HSE06 run on CaCoNiGe2 (space group I-4m2, tetragonal) (remark: doubtful: it includes the strain energy of another functional's geometry) finished: formation energy per atom = -0.47 eV/atom
LDA run on Pd6ZnIn5 (space group C2/m) (remark: doubtful: it includes the strain energy of another functional's geometry) finished: formation energy per atom = -0.50 eV/atom
HSE06 run on Cu2Ni3Sn2 (space group Cm, monoclinic) (remark: doubtful: it includes the strain energy of another functional's geometry) finished: formation energy per atom = 0.07 eV/atom
r2SCAN run on Co21Ga2B6 (space group Fm-3m, cubic) finished: formation energy per atom = -0.13 eV/atom
PET-MAD-S 1.6 (machine-learned potential) run on Hf2TiTe6 (space group C2/m, monoclinic) (remark: doubtful: it includes the strain energy of another functional's geometry) finished: formation energy per atom = -0.93 eV/atom
LDA run on CaMgLa2 (space group P4mm, tetragonal) (remark: doubtful: it includes the strain energy of another functional's geometry) finished: formation energy per atom = -0.02 eV/atom
PET-OMat-S (machine-learned potential) run on Ta2WN3 (space group P-6m2) finished: formation energy per atom = -0.86 eV/atom
r2SCAN+rVV10 run on PtSi4P4 (space group P1, triclinic) (remark: doubtful: it includes the strain energy of another functional's geometry) finished: formation energy per atom = -0.30 eV/atom
MACE-MPA-0 (machine-learned potential) run on Ge2SbTe2Se (space group Pm, monoclinic) (remark: doubtful: it includes the strain energy of another functional's geometry) finished: formation energy per atom = -0.05 eV/atom
BLYP run on LuNiAl2 (space group Cmcm, orthorhombic) (remark: doubtful: it includes the strain energy of another functional's geometry) finished: formation energy per atom = -0.66 eV/atom
AM05 run on ordered Hf0.25Zr0.75MoSi (space group Pm, monoclinic) (remark: doubtful: it includes the strain energy of another functional's geometry) finished: formation energy per atom = -0.79 eV/atom
optPBE-vdW run on Nb3HfV2GeSi2 (space group Amm2, orthorhombic) (remark: doubtful: it includes the strain energy of another functional's geometry) finished: formation energy per atom = -0.42 eV/atom